DFT results

compound; space group; functional; formation energy [eV per atom]
Au3Y; Pmmn; vdW-DF3-opt2; -0.77